First-principles data

[r2SCAN+rVV10] a free-standing (110) film of 4 cation layers cut from rutile (P42/mnm) SnO2, 2×1 cell, with 2 HF taken up on each face per 43 Å² cell (remark: not checked against measurements): average bond distance of surface fluorine coordinated by 1 cation = 1.96 Å, Bader charge averaged over surface F atoms with 1 cation–F bond = -0.73 e, mean bond length of surface oxygen with 3 cation neighbours = 2.07 Å, mean Bader charge qB of μ_3-O at the surface = -1.29 e, average bond length d_avg between surface OH and its 2 coordinating cations = 2.10 Å, Bader group charge averaged over surface OH species with 2-fold cation coordination = -0.60 e